[PBE] B2NP (space group P3m1): bulk modulus = 213 GPa